Calculated properties

Al3S4 (Fd-3m), +3.38% shear strain between [001] and [110] by GGA-PBE => density of states within about 0.4 eV of the Fermi level 0.234 states/eV per atom
SrCa2F6 (No. 139), +2% biaxial strain in the (001) plane by PET-MAD-S 1.6 (machine-learned potential) => volume 15 Å³/atom
YGdO3 (No. 156) by GGA-PBEsol => calculated band gap 3.3 eV
ZrGe3O8 (No. 47) by GGA-PBEsol => formation energy -2.1 eV/atom
zincblende zinc sulfide (No. 216) by PBE+D2 => mean electronic relative permittivity 5.968, long-wavelength refractive index (mean over directions) 2.443, birefringence (extraordinary less ordinary index) 0.000 [observed: electronic permittivity = 5.1 (zinc blende), refractive index = 2.37 (sphalerite, at 589 nm, mineral); ZnS (wurtzite, P63mc): size of the birefringence = 0.004 (single crystal, at 1400 nm)]
Nb2AsP (Pc) by r2SCAN+rVV10 (remark: doubtful: it includes the strain energy of another functional's geometry) => energy relative to the Cc order 12.39 meV/atom
NbWTi2O8 (No. 6) by rSCAN (remark: doubtful: it includes the strain energy of another functional's geometry) => formation energy -2.9 eV/atom
HfV3S4O4 (No. 65), on the lattice of HfW3S4O4 by GGA-PBE (remark: doubtful) => largest spin moment on one atom 1.188 μB
InGaAsSb (No. 25) by GGA-PBE => longest distance from Ga to its first shell of neighbours 2.679 Å
Mg5ZnTe6 (No. 157) by GGA-PBE => electron effective mass 0.17 m_e
Fe4Co3Ni (No. 229) by r2SCAN+rVV10 => volume 11 Å³/atom
MgMn2Se4 (No. 227) by GGA-PBE => largest spin moment on one atom 2.165 μB